Calculated properties

| formula | functional | remark | result |
|---|---|---|---|
| interface of Al0.625In0.375N with Ga0.625In0.375N, (0001) orientation, at the in-plane lattice constant of Ga0.625In0.375N | HSE06 + spin-orbit coupling | the electron barrier from the first layer into the second missed its lab check | conduction band offset (Ga0.625In0.375N relative to Al0.625In0.375N) -0.507 eV |
| Al0.125Ga0.875As/AlAs on GaAs(001) | HSE06 + spin-orbit coupling | - | conduction band offset (AlAs relative to Al0.125Ga0.875As) -0.021 eV |
| interface of AlAs0.25P0.5Sb0.25 with Al0.125Ga0.875P0.625Sb0.375, (001) orientation, at the in-plane lattice constant of InP | HSE06 + spin-orbit coupling | the electron barrier from the first layer into the second and hole barrier from the first layer into the second missed their lab checks | conduction band offset (Al0.125Ga0.875P0.625Sb0.375 relative to AlAs0.25P0.5Sb0.25) 0.213 eV |
| In0.375Al0.625N/GaN on GaN(10−10) | HSE06 + spin-orbit coupling | the electron barrier from the first layer into the second missed its lab check | conduction band offset (GaN relative to In0.375Al0.625N) 0.400 eV |
| interface of Ga0.6875In0.3125As with In0.5Al0.125Ga0.375As0.6875Sb0.3125, (001) orientation, at the in-plane lattice constant of InP | HSE06 + spin-orbit coupling | - | conduction band offset (In0.5Al0.125Ga0.375As0.6875Sb0.3125 relative to Ga0.6875In0.3125As) 0.203 eV; valence band offset (Ga0.6875In0.3125As relative to In0.5Al0.125Ga0.375As0.6875Sb0.3125) -0.268 eV; calculated Eg(In0.5Al0.125Ga0.375As0.6875Sb0.3125) 0.581 eV |
| interface of Ga0.75Al0.25N with Al0.8125In0.1875N, (0001) orientation, at the in-plane lattice constant of ZnO | HSE06 + spin-orbit coupling | the electron barrier from the first layer into the second missed its lab check | conduction band offset (Al0.8125In0.1875N relative to Ga0.75Al0.25N) 0.080 eV |
| interface of InSb0.3125P0.6875 with GaSb, (110) orientation, at the in-plane lattice constant of GaSb | HSE06 + spin-orbit coupling | - | conduction band offset (GaSb relative to InSb0.3125P0.6875) 0.529 eV; calculated Eg(InP0.6875Sb0.3125) 0.545 eV |
| interface of GaSb0.6875P0.3125 with Zn0.5Cd0.125Mg0.375Se, (110) orientation, at the in-plane lattice constant of InP | HSE06 + spin-orbit coupling | this method failed a lab check: barrier for electrons | conduction band offset (Zn0.5Cd0.125Mg0.375Se relative to GaSb0.6875P0.3125) -0.287 eV |
| interface of GaSb0.6875P0.3125 with InP, (001) orientation, at the in-plane lattice constant of InP | HSE06 + spin-orbit coupling | - | conduction band offset (InP relative to GaSb0.6875P0.3125) -0.423 eV; calculated Eg(GaP0.3125Sb0.6875) 0.926 eV |
| interface of In0.125Al0.6875Ga0.1875N with AlN, (0001) orientation, at the in-plane lattice constant of AlN | HSE06 + spin-orbit coupling | - | conduction band offset (AlN relative to In0.125Al0.6875Ga0.1875N) 1.127 eV; calculated Eg(In0.125Al0.6875Ga0.1875N) 4.100 eV |
| InAs0.4375P0.5625/InP0.6875Sb0.3125 on GaSb(001) | HSE06 + spin-orbit coupling | - | conduction band offset (InP0.6875Sb0.3125 relative to InAs0.4375P0.5625) 0.172 eV; calculated Eg(InP0.6875Sb0.3125) 0.573 eV |
| interface of Al0.6875Ga0.3125As0.5625Sb0.4375 with Al0.9375In0.0625As, (001) orientation, at the in-plane lattice constant of InP | HSE06 + spin-orbit coupling | - | conduction band offset (Al0.9375In0.0625As relative to Al0.6875Ga0.3125As0.5625Sb0.4375) -0.364 eV |
| interface of Ge0.125Si0.875 with Sn0.125Si0.875, (001) orientation, at the in-plane lattice constant of Ge | HSE06 + spin-orbit coupling | the electron barrier from the first layer into the second missed its lab check | conduction band offset (Sn0.125Si0.875 relative to Ge0.125Si0.875) 0.221 eV; valence band offset (Ge0.125Si0.875 relative to Sn0.125Si0.875) 0.000 eV; calculated Eg(Si0.875Sn0.125) 0.733 eV |
| In0.0625Al0.9375As/In0.5625Al0.4375As0.375P0.625 on GaAs(110) | HSE06 + spin-orbit coupling | - | conduction band offset (In0.5625Al0.4375As0.375P0.625 relative to In0.0625Al0.9375As) 0.008 eV |
| interface of Al0.3125Ga0.6875As0.25Sb0.75 with Ga0.25Al0.75Sb, (001) orientation, at the in-plane lattice constant of InP0.625Sb0.375 | HSE06 + spin-orbit coupling | - | conduction band offset (Ga0.25Al0.75Sb relative to Al0.3125Ga0.6875As0.25Sb0.75) 0.453 eV |
| interface of In0.5Al0.5As0.3125P0.6875 with Ge, (110) orientation, at the in-plane lattice constant of MgS | HSE06 + spin-orbit coupling | this method failed a lab check: barrier for electrons | conduction band offset (Ge relative to In0.5Al0.5As0.3125P0.6875) -0.186 eV |
| interface of Al0.6875In0.3125N with GaN, (10−10) orientation, at the in-plane lattice constant of Al0.6875In0.3125N | HSE06 + spin-orbit coupling | the electron barrier from the first layer into the second missed its lab check | conduction band offset (GaN relative to Al0.6875In0.3125N) 0.136 eV |
| In0.1875Al0.375Ga0.4375As/In0.1875Al0.5625Ga0.25As0.875Sb0.125 on In0.3125Al0.6875As(110) | HSE06 + spin-orbit coupling | - | conduction band offset (In0.1875Al0.5625Ga0.25As0.875Sb0.125 relative to In0.1875Al0.375Ga0.4375As) 0.281 eV |
| In0.0625Ga0.9375P0.5625Sb0.4375/In0.5Al0.3125Ga0.1875P on GaAs(001) | HSE06 + spin-orbit coupling | the electron barrier from the first layer into the second and hole barrier from the first layer into the second missed their lab checks | conduction band offset (In0.5Al0.3125Ga0.1875P relative to In0.0625Ga0.9375P0.5625Sb0.4375) -0.017 eV |
| interface of In0.375Al0.5625Ga0.0625P with GaAs, (001) orientation, at the in-plane lattice constant of Al0.3125Ga0.6875As | HSE06 + spin-orbit coupling | - | conduction band offset (GaAs relative to In0.375Al0.5625Ga0.0625P) -0.122 eV |
| interface of Sn0.125Ge0.875 with Ge, (001) orientation, at the in-plane lattice constant of Ge | HSE06 + spin-orbit coupling | the electron barrier from the first layer into the second missed its lab check | conduction band offset (Ge relative to Sn0.125Ge0.875) 0.028 eV; valence band offset (Sn0.125Ge0.875 relative to Ge) 0.226 eV; calculated Eg(Ge0.875Sn0.125) 0.461 eV |
| interface of Al0.4375In0.5625P with AlP0.1875As0.8125, (001) orientation, at the in-plane lattice constant of Al0.4375In0.5625P | HSE06 + spin-orbit coupling | - | conduction band offset (AlP0.1875As0.8125 relative to Al0.4375In0.5625P) -0.250 eV |
| In0.3125Al0.6875As0.3125P0.375Sb0.3125/InP on InP(001) | HSE06 + spin-orbit coupling | the electron barrier from the first layer into the second and hole barrier from the first layer into the second missed their lab checks | conduction band offset (InP relative to In0.3125Al0.6875As0.3125P0.375Sb0.3125) -0.618 eV |
| interface of Al0.75Ga0.25P0.4375Sb0.5625 with AlSb0.6875As0.3125, (001) orientation, at the in-plane lattice constant of InP | HSE06 + spin-orbit coupling | the electron barrier from the first layer into the second and hole barrier from the first layer into the second missed their lab checks | conduction band offset (AlSb0.6875As0.3125 relative to Al0.75Ga0.25P0.4375Sb0.5625) 0.052 eV |
| interface of AlSb0.1875As0.8125 with Al0.25Ga0.75As0.8125Sb0.1875, (001) orientation, at the in-plane lattice constant of AlSb0.1875As0.8125 | HSE06 + spin-orbit coupling | - | conduction band offset (Al0.25Ga0.75As0.8125Sb0.1875 relative to AlSb0.1875As0.8125) -0.063 eV |